When an In atom (bonded to 6 O; 2.60 Å from the defect) at interstitial H (charge +1; as a hydroxyl; nearest metals In at 2.6 Å, In at 2.7 Å, Ga at 3.0 Å, Ga at 3.0 Å and Zn at 3.4 Å) in amorphous InGaZnO4 is calculated with LAK on r2SCAN geometries (remark: such values missed their lab check, which had only other elements; a learned potential made the glass), the ¹¹⁵In NQCC (C_Q) is -228 MHz.